Calculated properties

With DFT (r2SCAN), we obtain for a (100)-oriented rock salt ZrC surface (Fm-3m) an adsorption energy of O by r2SCAN of -0.30 eV, an adsorption energy of N by r2SCAN of -0.46 eV and an adsorption energy of N less that of O by r2SCAN of -0.153 eV.
Calculations on a (011)-oriented orthorhombic Sr$_{2}$ScGaO$_{5}$ surface with DFT (r2SCAN) (remark: may be polar) yield a surface energy of 1.34 J/m².
With G0W0@r2SCAN, before the exciton, we obtain for CsZnScS$_{3}$ (Cmcm) a calculated band gap by G0W0, before the exciton of 3.91 eV.
Calculations on a (103)-oriented TbIrGa$_{3}$ surface (Pnma) with DFT (r2SCAN) yield a surface energy of 1.35 J/m².
With hybrid DFT (HSE06), we obtain for ordered Al$_{2}$CSe$_{0.5}$S$_{0.5}$ (P2$_{1}$) a calculated least direct gap of 3.34 eV and a calculated band gap with spin-orbit coupling of 3.32 eV.
Calculations on Sr$_{2}$LaSbO$_{6}$ (P2$_{1}$/c) (temperature: 1600) with PET-MAD corrected by r2SCAN, by heating in classical dynamics yield a temperature of its mean structure's first change of symmetry in dynamics under a potential corrected by DFT of 1050 K.
Calculations on Li$_{2}$SrI$_{4}$ (C2/m) with r2SCAN+rVV10 yield a magnetic moment of 0.00 μB per atom.
With DFT (r2SCAN), we obtain for WSi$_{15}$C$_{16}$ (I-43m) a magnetic moment of 0.00 μB per atom.
With the study of adsorption in HSE06 (starting from r2SCAN+rVV10's structures), we obtain for the (110) surface of Ga2SnTe (I-42d) an adsorption energy of O by HSE06 of 0.35 eV, an adsorption energy of S by HSE06 of -0.46 eV and an adsorption energy of O less that of S by HSE06 of 0.80 eV.
Calculations on Pd$_{13}$Sn$_{2}$ (P-1) with DFT (r2SCAN) yield a density of 11.58 g/cm³, an energy above competing phases of -5 meV/atom, a cohesive energy of 4.27 eV/atom and a states at Fermi level of 0.76 per eV per atom.
Calculations on a (01-2)-oriented PdHf$_{14}$ZrO$_{32}$ surface (P1) with DFT (r2SCAN) yield a surface energy of 1.52 J/m².
With r2SCAN+rVV10, we obtain for KCd$_{2}$Sb$_{2}$ (I4/mmm) a density of 5.64 g/cm³, an energy above competing phases of 44 meV/atom, a cohesive energy of 2.12 eV/atom and a states at Fermi level of 0.40 per eV per atom.
Calculations on Mn8Si (Fmm2) with DFT (r2SCAN) yield a bulk modulus of 84 GPa.
Calculations on a (110)-oriented BiO$_{2}$ surface (C2/c) with band alignment in G0W0 (on r2SCAN's bands) yield an ionisation energy by G0W0 of 6.45 eV, an electron affinity by G0W0 of 4.31 eV, a barrier for holes from InP by G0W0 at the most stable face of 0.47 eV, a limiting barrier from InP by G0W0 of 0.23 eV and a barrier for electrons from InP by G0W0 at the most stable face of 0.23 eV.
With hybrid DFT (HSE06), we obtain for ordered CdSn$_{0.5}$Si$_{0.5}$P$_{2}$ (I-4) a volume of 23.3 Å³ per atom.
Calculations on ZnNiGeO$_{4}$ (P4$_{1}$22) with r2SCAN+U yield an energy of a vacancy of O in a face of 3.57 eV.